- silicon at the Σ5 (210)[001] symmetric tilt grain boundary in fcc aluminum, most stable interstitial site, one solute atom per 0.89 nm²: DFT (r2SCAN) (remark: this method missed its lab check) E_seg relative to a substitutional site in bulk Al (negative if bound) -0.31 eV